Q: What does DFT (r2SCAN) give for pure-silica chabazite (SiO$_{2}$)?
A: The nearest neighbours (Si–O) is 1.61 Å.

Task: estimate the DFT (r2SCAN) result for FeCoAl (P3m1).
Answer: nearest neighbours (Fe–Co) 2.44 Å, nearest neighbours (Co–Al) 2.45 Å and nearest neighbours (Fe–Al) 2.46 Å

Task: estimate the r2SCAN+rVV10 result for trigonal ordered Hg$_{0.8}$Cd$_{0.2}$Se (P3m1, No. 156).
Answer: nearest neighbours (Cd–Se) 2.64 Å and nearest neighbours (Hg–Se) 2.66 Å

Q: What does r2SCAN+rVV10 give for orthorhombic Fr$_{2}$PtP$_{2}$ (Cmcm, No. 63)?
A: The nearest neighbours (P–P) is 2.18 Å, the nearest neighbours (Pt–P) is 2.40 Å, the nearest neighbours (Fr–Pt) is 3.56 Å and the nearest neighbours (Fr–P) is 3.59 Å.

Q: What does DFT (r2SCAN) give for monoclinic MgTa$_{2}$Co$_{3}$Sb$_{3}$ (Cc, No. 9)?
A: The nearest neighbours (Ta–Co) is 2.46 Å, the nearest neighbours (Co–Sb) is 2.50 Å and the nearest neighbours (Mg–Co) is 2.64 Å.

Q: What does DFT (r2SCAN) give for monoclinic Ca$_{3}$Ce$_{2}$TiAs$_{6}$ (C2/m, No. 12)?
A: The nearest neighbours (Ti–As) is 2.70 Å, the nearest neighbours (Ce–As) is 2.89 Å and the nearest neighbours (Ca–As) is 2.96 Å.

Q: What does DFT (r2SCAN) give for monoclinic Pd$_{3}$Au$_{4}$Zn (C2/m, No. 12)?
A: The nearest neighbours (Au–Zn) is 2.75 Å and the nearest neighbours (Pd–Au) is 2.78 Å.

Task: estimate the DFT (r2SCAN) result for BaSrP2O7 (Pnma).
Answer: nearest neighbours (P–O) 1.51 Å, nearest neighbours (Sr–O) 2.45 Å and nearest neighbours (Ba–O) 2.67 Å